According to r2SCAN, LiPtAs [P4/nmm] has a net magnetization of 0.00 Bohr magnetons per atom. At the HSE06 level, RuOF3 [Cc] shows a net magnetization of 0.00 Bohr magnetons per atom. According to PBE, NaBa3N [P63/mmc] has a net magnetization of 0.00 Bohr magnetons per atom. At the r2SCAN+rVV10 level, CsCoCl3 [P63/mmc] (remark: the magnetic order is undecided) shows a net magnetization of 0.00 Bohr magnetons per atom. At the r2SCAN+D4 level, SOCl2 [Cm] shows a net magnetization of 0.00 Bohr magnetons per atom. According to r2SCAN, NaEuTi2O6 [P1] has a net magnetization of 0.60 Bohr magnetons per atom. At the r2SCAN level, ordered Na0.5Li2.5BN2 [P2/c] shows a net magnetization of 0.00 Bohr magnetons per atom. According to r2SCAN, CsSeH [I4/m] has a net magnetization of 0.00 Bohr magnetons per atom. According to r2SCAN, Li7W4N8 [R-3m] has a net magnetization of 0.00 Bohr magnetons per atom. At the r2SCAN level, ordered Ba0.5Sr0.5F2 [P21/c] shows a net magnetization of 0.00 Bohr magnetons per atom. At the r2SCAN level, A15 Ti3Au (remark: the magnetic order is undecided) shows a net magnetization of 0.00 Bohr magnetons per atom. At the r2SCAN+rVV10 level, YThAsTe2 [R3m] shows a net magnetization of 0.00 Bohr magnetons per atom. At the r2SCAN+rVV10 level, Gd2Mn2I [P63/mmc] shows a net magnetization of 0.00 Bohr magnetons per atom. At the r2SCANh level, Na3ZnAlS4 [I41cd] shows a net magnetization of 0.00 Bohr magnetons per atom. According to r2SCAN+U, NaFeCrO4 [Pc] has a net magnetization of 0.00 Bohr magnetons per atom. According to r2SCAN, LuScO3 [R-3] has a net magnetization of 0.00 Bohr magnetons per atom.